DFT results

With ωB97X-D3(BJ), we obtain for gaseous Co(SiH3)(CO)3⁺ (doublet, cation of: tricarbonyl(silyl)cobalt) a Hirshfeld charge of the cobalt atom of 0.20 e, a summed Hirshfeld charge of the atoms in the silyl ligand of 0.21 e, a min. signed Hirshfeld charge on one CO ligand of 0.19 e, a highest sum of the C and O Hirshfeld charges within one carbonyl ligand of 0.22 e, a Hirshfeld ρs(Co) of 1.15 and a Hirshfeld spin on the silyl ligand of -0.09. In the lab, W (Im-3m) shows an electron–phonon coupling constant of 0.28 (empirical, from tunnelling, Tc and specific heat). Calculations on W with DFT (PBEsol) (remark: not checked against measurements) yield a λep of 0.299, a transport electron-phonon coupling constant λtr of 0.292 and an Allen-Dynes logarithmic average phonon frequency of 19.3 meV. Calculations on interstitial hydrogen near the HfO2/Si(001) heterointerface (0.9 Å into the Si from interface 1, the upper (001) face of Si against HfO2, bonded to 1 O at charge +1, bonded to 1 Si at charge -1) with HSE06 hybrid DFT (remark: one site in one model; shallow levels aren't counted; its depth differs with its charge) yield a most stable defect charge state with the Fermi energy at the top of the silicon valence band of 1 e and a thermodynamically stable charge state for EF at the Si CBM of -1 e. Calculations on the reaction CF3COOH → O2CCF3* + H* (opening one of the surface's Si-O bonds) on amorphous SiO2 with 4.1 OH per nm² (1.45 nm² cell) with rev-vdW-DF2//r2SCAN+rVV10 (remark: r2SCAN+rVV10 missed its lab check on barriers; a lower path may exist; one patch of a glass that a learned potential made; the slab has a lower form) yield an activation energy from the adsorbed state of 1.45 eV and a ΔETS (vs. separated reactants) of 0.53 eV. With r2SCAN-D4//ωB97X-D3(BJ), we obtain for the electron-induced loss of a singly charged oxygen cation from gas-phase MoO2FCl leaving neutral MoOFCl and 2 free electrons (remark: not checked against measurements) a thermodynamic threshold energy at 0 K of 20.21 eV. With r2SCAN+rVV10, we obtain for a 3-atom Ir cluster on bare α-MoO3(010) (lowest form found, unreacted with the surface) (remark: this method missed its lab check) a per-atom dissociation energy of the supported cluster into isolated adatoms of 0.43 eV, an excess energy per atom relative to the bulk metal of 2.85 eV and a cohesive energy per atom of the adsorbed cluster, including its bonding to the surface, vs. free atoms (positive = bound) of 4.72 eV. With RPBE on PBEsol geometries, we obtain for substitutional W (Ta site) at the 1/2⟨111⟩ dislocation of edge character in Ta (Im-3m) (Burgers vector 1/2⟨111⟩, line along ⟨112⟩, glide plane (110), one defect per 8.0 Å of line) (remark: the same calculation in r2SCAN missed its lab check) a dislocation binding energy Eb (Eb > 0 means attraction) of 0.08 eV. Calculations on the reaction O-H* + HfCl4 → O-HfCl3* + HCl (first ligand exchange) on OH-terminated anatase TiO2(001) with 4.7 terminal OH groups per nm² (1.28 nm² cell) with r2SCAN+rVV10 yield a Bader charge of reacting H (TS) of 0.53 e, a Bader charge of reacting Hf (TS) of 2.54 e and a Bader charge of reacting Cl (TS) of -0.62 e. Calculations on the product adduct of the vapor-phase abstraction step TaBr5 + SiH3 → TaBr4 + SiH3Br (doublet) with ωB97X-D3(BJ) yield a r(Ta–Br) of the scissile bond of 2.82 Å, a Mayer bond order (MBO) of the Ta–Br bond cleaved during the reaction of 0.35, a d(Si–Br) for the bond formed by the reaction of 2.26 Å and a Si-Br MBO (bond formed on reaction) of 0.98. Calculations on an isolated pair of neutral He atoms (lowest electronic state found, relative to the separate atoms) with scalar-relativistic r2SCAN (remark: this method missed its lab check on noble gases' repulsion below 80 eV) yield an interaction energy at a separation of 1.2 Å of 1.819 eV, an interaction energy at a separation of 1.3 Å of 1.216 eV, an interaction energy at a separation of 1.4 Å of 0.811 eV, an interaction energy at a separation of 1.5 Å of 0.540 eV, an interaction energy at a separation of 1.6 Å of 0.360 eV and an interaction energy at a separation of 1.8 Å of 0.161 eV. With HSE06 hybrid DFT, we obtain for Cu migration by the interstitial mechanism in beta-Ga2O3 (C2/m) (path: the lowest for long-range travel along one line, charge +2) (remark: a rival form or path lies close; the supercell may bias an open shell's anisotropy; not checked against measurements) a lowest principal value of the migration dipole tensor, P_saddle − ⟨P_ground⟩ with the ground state averaged over its orientations (positive when it dilates the lattice) of -13.4 eV, a middle eigenvalue of ΔP = P_saddle − ⟨P_ground state⟩, with ⟨ ⟩ the average over orientations (positive for lattice expansion) of 3.5 eV and a highest principal value of the activation elastic dipole tensor (saddle point minus orientation-averaged ground state, positive for expansion) of 4.6 eV. With DFT (PBEsol), we obtain for the band of the N-H stretch of weakly hydrogen-bonded NH bonded to two Si (9 modes per cell) on β-Si3N4(0001) with 6.0 Cl and 6.0 NH per nm² (1.5 nm² cell) (remark: such values missed their lab check in r2SCAN+rVV10) a mean harmonic wavenumber weighted by IR intensity of 3408 cm⁻¹.